First-principles data

Si<sub>2</sub>GeSn (1 1 0) in Fmm2, 13.0 Å film, hydrogen-capped / HISS / computed minimum direct band gap 1.630 eV
Ta2NbHfO8 in Pmmm / DFT (PBEsol) (remark: doubtful: the cell and its end members may not have kept one structure) / enthalpy of mixing ΔH<sub>mix</sub> from the Pmmm end members Nb<sub>3</sub>HfO<sub>8</sub> and Ta<sub>3</sub>HfO<sub>8</sub> -9.584 meV/atom
Ag9Cu in P4/mmm / HSEsol / DOS within ~0.2 eV of E<sub>F</sub> 0.237 states/eV per atom
Cu2ZnSnS4 in I-4, C substituting for S, 1 in 16 / hybrid DFT (HSE06) (remark: doubtful: it includes the strain energy of another functional's geometry) / substitution energy E<sub>sub</sub> 5.12 eV